First-principles data

Q: What does r2SCAN+D4 give for TiVTe4 (No. 10)?
A: The shear modulus is 17 GPa and the Young's modulus is 44 GPa.

Q: What does r2SCAN+rVV10 give for Hg3Zn5Sn8P16 (No. 5)?
A: The shear modulus is 39 GPa and the Young's modulus is 99 GPa.

Q: What does DFT (r2SCAN) give for Ba6La3Cu6Ta3O25 (No. 47)?
A: The shear modulus is 83 GPa and the Young's modulus is 209 GPa.

Task: estimate the DFT (r2SCAN) result for La4Sn2NF (Pmn21).
Answer: shear modulus 20 GPa and Young's modulus 51 GPa

Task: estimate the DFT (r2SCAN) result for SrS2O7 (strontium pyrosulfate) (No. 205).
Answer: shear modulus 9 GPa and Young's modulus 26 GPa

Q: What does DFT (r2SCAN) give for MgIr2O4 (No. 227)?
A: The shear modulus is 46 GPa and the Young's modulus is 128 GPa.

Task: estimate the DFT (r2SCAN) result for Er2Pt9Ga3 (No. 139).
Answer: shear modulus 70 GPa and Young's modulus 188 GPa

Task: estimate the DFT (r2SCAN) result for ScNi4Si (No. 187).
Answer: shear modulus 78 GPa and Young's modulus 204 GPa

Q: What does DFT (r2SCAN) give for BaLaCuThS5 (No. 69)?
A: The shear modulus is 35 GPa and the Young's modulus is 90 GPa.

Task: estimate the r2SCAN+U+rVV10 result for V2Si2O8(OH)2·H2O (No. 2).
Answer: shear modulus 22 GPa and Young's modulus 53 GPa

Q: What does DFT (r2SCAN) give for Fe2Ni3Al (C2/m)?
A: The shear modulus is 72 GPa and the Young's modulus is 190 GPa.

Task: estimate the DFT (r2SCAN) result for Hf6Ru2Pd5Al16 (No. 139).
Answer: shear modulus 81 GPa and Young's modulus 206 GPa

Q: What does r2SCAN+rVV10 give for NaLi5LaSb3 (No. 160)?
A: The shear modulus is 31 GPa and the Young's modulus is 74 GPa.

Q: What does r2SCAN+rVV10 give for SiP2O7NH3 (P3)?
A: The shear modulus is 57 GPa and the Young's modulus is 132 GPa.

Task: estimate the r2SCAN+D4 result for Cd2SbBr2 (P21/c).
Answer: shear modulus 10 GPa and Young's modulus 27 GPa

Task: estimate the DFT (r2SCAN) result for Bi2TiO5 (Cmc21).
Answer: shear modulus 39 GPa and Young's modulus 88 GPa